Calculated properties

compound; symmetry; theory; minimum W–W interatomic distance [angstrom]; minimum tungsten–chromium bond distance d_min [angstrom]; minimum scandium–chromium bond distance d_min [angstrom]
ScWCr; Imma; DFT (r2SCAN); 2.61; 2.65; 3.07